Computed values

CrZrNbN₃ (I4mm), +1% biaxial strain in the (001) plane by PBE → a 3.173 angstrom, unit-cell edge length c 13.11 angstrom, theoretical density 6.996 g cm⁻³, nearest-neighbor distance averaged over all atoms 2.085 angstrom, shortest Zr–neighbor distance in the first coordination shell 2.119 angstrom, d_max from Zr to its first coordination shell 2.309 angstrom
LiC (Immm) by PBE → direction-averaged hole mass mh (harmonic mean) 1.855 m_0
half-Heusler TiCoAs (F-43m), at 10 GPa by PET-OMat-S (machine-learned potential) (remark: without LO-TO splitting) → ω_max(Γ) 303 cm⁻¹
AlGaMo₆ (Pm3̄) by PET-OMat-S (machine-learned potential) → GH 98.58 GPa, Young's modulus (Voigt–Reuss–Hill average) 256.4 GPa, elastic stiffness coefficient c11 369.2 GPa, elastic stiffness coefficient c12 136.5 GPa, elastic stiffness coefficient c44 88.22 GPa